Computed values

HISS run on anatase TiO2 (space group I41/amd), Zn on Ti's site, net spin 2 μB at charge +2 and 1 μB at charge +1 (remark: the same atoms are lower as another defect; such barriers missed their lab check, and real ones can be far lower) finished: classical capture barrier from the configuration-coordinate curves (electron capture at charge +2) = 0.46 eV
rev-vdW-DF2 run on CH3CHCHC(CH3)O(a) → CH3CCHC(CH3)O(a) + H(a) on CoSi2(110)-Co/Si (remark: this method missed its lab check) finished: activation barrier from the adsorbed reactant = 0.92 eV, energy of the transition state relative to the gas-phase reactant = -1.24 eV
harmonic transition-state theory on optB88-vdW//rev-vdW-DF2 run on formation of cyclo[C(CH3)CH2CH2CH2CH]* and H* from cyclo[C(CH3)CH2CH2CH2CH2]* on the Sc/Si-terminated ScSi(010) slab (bulk axes c < a < b) (remark: the same calculation in rev-vdW-DF2 missed its lab check on barriers) finished: log10 of the forward rate constant in s⁻¹ (200 °C) = 6.5, log10 of the forward rate constant in s⁻¹ (300 °C) = 7.7, log10 of the forward rate constant in s⁻¹ (400 °C) = 8.5, log10 of the backward rate constant in s⁻¹ (300 °C, per site at unit coverages) = 7.2
r2SCAN-D4/SMD//B3LYP-D4 run on Ge cluster model Ge(GeH3)(OH)F-GeH3 undergoing Ge-Ge oxidation by HO2⁻ in water, multistep oxidation in 1 M etchant with 3 extra explicit solvent waters (remark: this method missed its lab check; ωB97M-V's barriers for Ge and SiGe are far above those from measured etch rates) finished: Gibbs energy barrier at 25 °C (largest rise from the reactants or any minimum reached first) = 27.7 kJ/mol, log10 of the Eyring rate per bond in s⁻¹ (25 °C, 1 mol/L of etchant) = 7.9
r2SCAN molecular dynamics run on clean amorphous HfO2 surface, recoil ejection of O from the surface, one trajectory with 11.13 eV imparted along the outward normal to O lying 1.21 Å below the uppermost atom and held to the surface by 3 O-Hf bonds, 1.19 nm² surface cell at 0 K (remark: a learned potential made the glass) finished: kinetic energy of the O along the normal (at 4.74 fs) = 9.71 eV, kinetic energy of the O along the normal (at 10.08 fs) = 6.74 eV, kinetic energy of the O along the normal (at 15.48 fs) = 4.24 eV, kinetic energy of the O along the normal (at 23.62 fs) = 2.47 eV, kinetic energy of the O along the normal (at 34.92 fs) = 1.69 eV, kinetic energy of the O along the normal (at 45.81 fs) = 1.20 eV
r²SCAN run on interfacial W in the Rh(111)/N-TaN(0001) coincidence interface (N-terminated TaN, WC structure type), areal solute density 1/1.00 nm⁻², commensurate 16:13 surface cells, θ = 13.9°, ε(TaN) = 1.5%, 1.5% (remark: this method missed its lab check; an idealized interface, with no sites tried inside the TaN; the host has moments that may be an artifact; may not be fully relaxed; the fracture surfaces are metastable) finished: Rice-Wang change in the work of separation per solute atom (negative if embrittling) (solute on the Rh fracture surface) = -0.01 eV, change in the work of separation per area (solute on the Rh fracture surface) = 0.00 J/m²
ωB97X-D3(BJ) run on protonolysis reaction Ti(NH2)Cl3(g) + NH3(g) → Ti(NH2)2Cl2(g) + HCl(g) finished: Ti-Cl distance (reacting bond in the first reactant) = 2.18 Å, Ti-Cl Mayer bond order (reacting bond in the first reactant) = 1.13, Hirshfeld charge on the Ti in the first reactant = 0.47 e, H-N distance (reacting bond in the second reactant) = 1.01 Å, H-N Mayer bond order (reacting bond in the second reactant) = 1.00
HSE run on 4H-SiC (space group P63mc), interstitial C next to interstitial C, in its lowest form at each charge (remark: not checked against measurements) finished: transition level above valence band (+2/+1) = 0.29 eV, pressure coefficient of the transition level's height above the valence band (+2/+1) = 5 meV/GPa, pressure coefficient of the transition level's depth below the conduction band (+2/+1) = -3 meV/GPa
rev-vdW-DF2//r2SCAN+rVV10 run on CF2 adsorbed on hydroxylated monoclinic ZrO2(-111), with 2.3 terminal OH, 2.3 bridging OH and 2.3 H2O per nm², coverage 0.75 per nm², intact (remark: not checked against measurements; at best metastable, as a reacted form is lower in r2SCAN+rVV10; a bond of the surface opens) finished: adsorption energy (negative if bound) = -1.62 eV
GGA-PBEsol run on otherwise clean Si(001)-2×1, band of the bend of SiH bonded to two Ge and Si (the lower in wavenumber of 2 such; one mode per cell) at the reacting site after the step SiH2* → SiH* + H* (bridging neighbouring atoms of two dimers in one row (Ge and Ge)), 2.4 nm² cell (remark: the product may have lower forms) finished: harmonic wavenumber = 435 cm-1
r2SCAN ΔSCF on r2SCAN+rVV10 geometries run on hydroxylated α-Al2O3(0001) surface with 15.3 bridging OH groups per nm², C atom (in a molecule with no bond to the surface; bonded to 3 H and N; one of 2 alike) of intact adsorbed 1,3-dimethylimidazol-2-ylidene, adsorbate coverage of 0.73 per nm² (remark: not checked against measurements) finished: core-level C 1s binding-energy shift (relative to C bonded to 3 H and N in gaseous IMe) = -0.79 eV, initial-state part of the C 1s shift (relative to C bonded to 3 H and N in gaseous IMe) = 0.05 eV, final-state (screening) part of the C 1s shift (relative to C bonded to 3 H and N in gaseous IMe) = -0.84 eV
HSE06 on r2SCAN geometries run on amorphous gallium-zinc oxide (5:1 Ga:Zn), O atom (bonded to 2 Ga and 1 Zn; to 3 Ga without the defect; 3.49 Å from the defect) at interstitial H (charge +1; as a hydroxyl; nearest metals Ga at 2.4 Å, Zn at 2.5 Å, Zn at 2.5 Å, Ga at 2.6 Å and Ga at 2.8 Å) (remark: such values missed their lab check; a learned potential made the glass) finished: quadrupole coupling C_Q of ¹⁷O = 3.38 MHz
optB88-vdW//rev-vdW-DF2 run on reaction MoH2Cp2* → MoH2(Cp)* + (Cp)* on Mo(110) precovered with 10.3 CO per nm², supercell area of 1.75 nm² (remark: the same calculation in rev-vdW-DF2 missed its lab check on clean surfaces' barriers; the saddle has no imaginary mode on a rigid slab) finished: energy of the transition state less that on the clean surface, both relative to the gas = 2.90 eV
PBEsol ΔSCF on HSE06 geometries run on HfO2 (monoclinic, (001) orientation) on SiO2 (amorphous), O atom (bonded to 3 Hf at 2.05 to 2.14 Å; 0.4 Å from the defect's centre; 3.2 Å into the monoclinic HfO2 from the interface) at an O vacancy (charge +2; 3.5 Å into the monoclinic HfO2 from the interface) in a stack (remark: atoms' shifts narrowly missed their lab check; one small model of the interface; atoms move off their sites; the defect has rebonded away from its first site) finished: core-level O 1s binding-energy shift (relative to the mean line inside the monoclinic HfO2 without the defect) = 0.64 eV, initial-state part of the O 1s shift (relative to the mean line inside the monoclinic HfO2 without the defect) = 0.64 eV, final-state (screening) part of the O 1s shift (relative to the mean line inside the monoclinic HfO2 without the defect) = 0.00 eV
ωB97M-V//r2SCAN+rVV10 run on hydroxylated rutile SnO2(110) (4.7 terminal OH nm⁻², 4.7 bridging OH nm⁻²), reaction O-SnBr3* + H2O → O-SnBr2(OH)* + HBr (co-reactant's ligand exchange; following O-H* + SnBr4 → O-SnBr3* + HBr; the grafted Sn is bonded to one O and one OH of the surface), 1.29 nm² supercell (remark: r2SCAN+rVV10 missed its lab check on barriers; sensitive to the slab's thickness) finished: activation barrier (from the adsorbed state) = 0.99 eV, transition-state energy (relative to the separated reactants) = 0.38 eV, reverse barrier (from the adsorbed products) = 0.15 eV, overall barrier (largest rise from any state to a later one, desorption included) = 1.10 eV
r2SCAN+rVV10 run on GaAlSb2 (space group P-4m2), Si on Sb's site, an ordered alloy finished: Bader charge of the Si atom (defect charge -1) = -1.22 e
DD-PBE0 on HSE06 geometries run on α-quartz SiO2 (space group P3221, #154), interstitial copper atom complexed with substitutional gallium on the silicon site, charge -1, spin 1/2, about C1 symmetry, nucleus: Cu with 2 O at 1.96 to 2.29 Å and 1 Si at 2.34 Å, part of the defect and with the most spin (remark: not checked against measurements; this charge is never the stable one) finished: quadrupole coupling eQVzz/h of ⁶³Cu = 49.0 MHz
r2SCAN ΔSCF on r2SCAN+rVV10 geometries run on bare θ-TaN(0001), ending in Ta, surface Ta atom (bonded to 3 N, and to 2 C, O and Mo of the adsorbate; level with the adsorbate-free surface's top heavy atom) beside reacted Mo(CO)6 (split into C5MoO5 (on Ta) and CO (on Ta)), adsorbate coverage of 1.12 per nm² (remark: its lab check passed, but had no case like this; the surface is metastable, as it has a lower form; its calibration, in a metal, may not carry over; other products may be lower) finished: core-level Ta 4f7/2 binding energy (from the Fermi level, calibrated to one measured line) = 23.36 eV
CCSD(T)//ωB97X-D3(BJ) run on gas-phase dissociative electron attachment e⁻ + LaH(NMe2)2 → La(NMe2)2⁻ + H (remark: not checked against measurements) finished: thermochemical threshold energy at 0 K = 2.10 eV
r2SCAN+rVV10 run on MgO(111) surface carrying 13.1 bridging OH groups per nm², band of the skeletal bend at N bonded to two C and Hf (mixed with the antisymmetric Hf-N stretch of N bonded to two C and Hf; rock of CH3 bonded to N; one mode per cell) at the reacting site after the step O-H* + Hf(NMe2)4 → O-Hf(NMe2)3* + HNMe2, 0.9 nm² surface cell (remark: the product may have lower forms) finished: share of the named motion in the band = 28 %
transition-state theory on r2SCAN+rVV10 run on CdF2(111) facet, ligand transfer F* + SiHCl(CH3)2 → Cl* + SiHF(CH3)2, which hands Cl to a top Cd atom (originally bonded to 7 F), 1.50 nm² supercell (remark: this method missed its lab check on barriers) finished: log10 of the rate of crossing the barrier in s⁻¹ (from the gas at 1 Torr, per free site, 150 °C) = 4.1, log10 of the rate of crossing the barrier in s⁻¹ (from the gas at 1 Torr, per free site, 250 °C) = 3.5, log10 of the rate of crossing the barrier in s⁻¹ (from the gas at 1 Torr, per free site, 350 °C) = 3.1, log10 of the rate constant of crossing the barrier in s⁻¹ (from the adsorbed state, 150 °C) = 9.4, log10 of the rate constant of crossing the barrier in s⁻¹ (from the adsorbed state, 250 °C) = 9.9, log10 of the rate constant of crossing the barrier in s⁻¹ (from the adsorbed state, 350 °C) = 10.2
HSE06 on r2SCAN geometries run on GaAs (space group F-43m, #216), O interstitial at the Ga-core 90° Shockley partial dislocation, Burgers vector 1/6⟨112⟩, line along ⟨110⟩, glide plane (111), core structure: glide set, with the double-period reconstruction, one defect per 16.0 Å of line (remark: the same calculation in r2SCAN missed its lab check in Si) finished: binding energy to the dislocation (positive if they attract, charge 0) = 1.37 eV
ωB97X-D3(BJ) run on gaseous AsMe2(OSiMe3)⁻, doublet, in loosely held pieces, anion of: dimethyl(trimethylsiloxy)arsine (remark: the ion is at best metastable) finished: Hirshfeld charge on the As atom = 0.02 e, Hirshfeld spin population on the As atom = 0.73
HSE run on ZnInGaO4 (space group R3m), interstitial Pt (remark: a further charge may be stable; a lower state may be missing; this method missed its lab check) finished: highest stable charge = 4 e, lowest stable charge = 0.00 e